DFT-PBEsol predicts that HfO2 (space group P42/nmc) has an energy relative to the P21/c structure of 46.45 meV/atom.